Simulation summary

compound	space group	theory	theoretical absorption onset energy minus bandgap [eV]	photon energy at which the direct absorption coefficient reaches 10 μm⁻¹ [eV]	direct-transition absorption coefficient α(589 nm) [per μm]	ideal solar conversion efficiency of a 0.5 micron thick PV cell without phonon-assisted absorption [%]
ScBi₂Na₃Te₆	C2/m	r2SCAN shifted to the HSE06 gap + SOC	0.35	1.73	35	21.3
NiAgF₆	P2₁/c	r2SCAN+U shifted to the HSE06 gap	0.31	2.18	0.81	18.2
AuBS₂	C2/c	r2SCAN+rVV10 shifted to the HSE06 gap	0.37	3.20	0.00	8.2
BiCdSr₂As	Cmc2₁	r2SCAN+rVV10 shifted to the HSE06 gap	0.26	1.98	13	21.0
Mo3Se4S2	P3m1	r2SCAN+rVV10 shifted to the HSE06 gap	0.89	2.01	13	11.1
Ba2TiVO6	I4/mmm	r2SCAN+U shifted to the HSE06 gap	1.17	3.83	0.00	2.5
CeCsF₆	P4₂/m	r2SCAN shifted to the HSE06 gap	0.05	3.41	0.00	7.0
Ra₂PoO	P4/nmm	r2SCAN+rVV10 shifted to the HSE06 gap	0.15	3.19	0.00	10.0